DFT results

Nb₅In (space group Cmmm) by DFT-r2SCAN => niobium 4d occupation number per atom 4.2, centre of gravity of the occupied Nb 4d states with respect to the Fermi energy -1.78 eV, indium 5s occupation number per atom 1.0, centre of gravity of the occupied In 5s states with respect to the Fermi energy -6.45 eV, indium 5p occupation number per atom 2.3, centre of gravity of the occupied In 5p states with respect to the Fermi energy -2.60 eV
SmZnSn (space group P63/mmc) by DFT-r2SCAN => bulk modulus K 69 GPa
C8H16N2O2S2 (space group P21/c) by r2SCAN with spin–orbit coupling => energy separation of the spin-split valence bands 0.00 meV, valence-band spin-splitting coefficient α 0.00 eV Å, CB spin splitting 0.00 meV, conduction-band spin-splitting coefficient α 0.00 eV Å
Ho3Ag4Sn4 (space group Immm) by DFT-r2SCAN => density of states at the Fermi energy 0.21 per eV per atom
ordered SrPt₂Sn₀.₅Ge₁.₅ (space group P4̄m2) by DFT-r2SCAN => germanium 4s occupation number per atom 1.6, centre of gravity of the occupied Ge 4s states with respect to the Fermi energy -9.00 eV, germanium 4p occupation number per atom 3.0, centre of gravity of the occupied Ge 4p states with respect to the Fermi energy -3.70 eV
YRh₃Ge₂ (space group Imma) by DFT-r2SCAN => spectral reflectance R(λ) at 450 nm 43 %, spectral reflectance R(λ) at 550 nm 54 %, spectral reflectance R(λ) at 633 nm 59 %, spectral reflectance R(λ) at 650 nm 59 %
Nb2MoO8 (space group P1) by DFT-r2SCAN => avg. Bader vol. (Nb) 9.5 Å³, avg. Bader vol. (Mo) 9.0 Å³, avg. Bader vol. (O) 15.2 Å³
RbHgZnCl5 (space group C2/c) by r2SCAN+rVV10 => chlorine 3p occupation number per atom 5.7, occupied Cl 3p band centre relative to the VBM -1.51 eV
MgRh₆Si₄ (space group P6̄m2) by DFT-r2SCAN => bulk modulus K 214 GPa
ordered In₁.₅Ga₀.₅O₃ (space group Ia3̄) by DFT-r2SCAN => electron band mass 0.22 m_e
RbBa₂LaTe₄ (space group P2/m) by r2SCAN with spin–orbit coupling => energy separation of the spin-split valence bands 0.00 meV, valence-band spin-splitting coefficient α 0.00 eV Å, CB spin splitting 0.00 meV, conduction-band spin-splitting coefficient α 0.00 eV Å
LaNi₄As₂ (space group R3̄m) by DFT-r2SCAN (remark: metallic, and in good metals electrons carry most of the heat) => B/G 4.23, longitudinal speed of sound 4.76 km s⁻¹, transverse sound velocity 2.02 km s⁻¹, Debye velocity 2.28 km s⁻¹, Debye temperature (ΘD) 274 K, minimum lattice thermal conductivity 0.80 W/m-K
Pt₆AuZn₅ (space group Immm) by DFT-r2SCAN => CIE 1976 lightness 80, CIE 1976 a* coordinate 0.00, colour coordinate b* 4, C*ab 4
SnI2 (space group C2/m) by DFT-HSE06 => calculated energy gap 2.17 eV [measured: band gap = 2.4 eV]
Ni3IrGa4 (space group I4/mmm) by DFT-r2SCAN => Im ε_inter at ħω = 3 eV 11, Im ε_inter at ħω = 5 eV 9.2
Sr₂VCl₆ (space group P2₁/c) by r2SCAN+U+rVV10 => energy separation between the spin-up and spin-down valence band maxima 2.28 eV, energy of the other spin channel's band edge above the conduction band minimum 0.30 eV
ordered Y₃SiTe₁.₅Se₀.₅ (space group C2/m) by r2SCAN+rVV10 => density of states at the Fermi energy 0.35 per eV per atom
Ba₂Cu₅Al₅ (space group Amm2) by DFT-r2SCAN => spectral extent of optical hyperbolicity 0.00 eV, average interband ε₂ between 800 and 2500 nm 37
Au5Bi6 (space group C2/m) by r2SCAN+rVV10 => unscreened Drude ħω_p 5.25 eV, minimum unscreened plasma energy over polarizations 4.68 eV, lowest plasmon excitation energy 10.41 eV, plasmonic quality factor −ε1/ε2 at 633 nm 0.80, solar absorptance of an opaque sample 24 %, visible light transmittance of a 10 nm film 17 %
BaGe₂O₂N₂ (space group Pbcn) by DFT-r2SCAN => calculated minimum direct energy gap 3.94 eV
K₂HgSnTe₄ (space group I4̄2m) by r2SCAN+rVV10 => calculated minimum direct energy gap 0.95 eV, calculated band-gap energy (incl. SOC) 0.56 eV
La₄Rh₂In₅ (space group P2/m) by DFT-r2SCAN => La 5d PDOS at EF (states/eV/La atom) 0.59, La 4f PDOS at EF (states/eV/La atom) 0.087, Rh 4d PDOS at EF (states/eV/Rh atom) 0.28, In 5s PDOS at EF (states/eV/In atom) 0.047, In 5p PDOS at EF (states/eV/In atom) 0.51
Fe₄Rh₄Pd₅ (space group I4/m) by DFT-r2SCAN => Fe 3d PDOS at EF (states/eV/Fe atom) 0.54, Rh 4d PDOS at EF (states/eV/Rh atom) 0.86, Pd 4d PDOS at EF (states/eV/Pd atom) 0.33
ordered Mg₂.₅Zn₀.₅Ga (space group P6₃/mmc) by DFT-r2SCAN => zinc 3d occupation number per atom 10, centre of gravity of the occupied Zn 3d states with respect to the Fermi energy -7.99 eV, gallium 4s occupation number per atom 1.6, centre of gravity of the occupied Ga 4s states with respect to the Fermi energy -6.71 eV, gallium 4p occupation number per atom 3.9, centre of gravity of the occupied Ga 4p states with respect to the Fermi energy -2.53 eV